crystal & system & theory & remark & solution energy (taking up hexagonal Nd2O3 and giving off monoclinic ZrO2) [eV per Nd] \\
\hline
slab model of the orthorhombic Pca21 ZrO2 (001) surface (free-standing, 6 cation layers) & polar c axis, 1×2 cell, 2 OH⁻ on the P+ face and 2 H⁺ on the P− face, 2 Nd_Zr + 1 V_O per 53 Å² cell, Nd in the outermost cation layer of the P+ face & r²SCAN+rVV10 & not checked against measurements; includes a lasting rearrangement of the host & -0.573 \\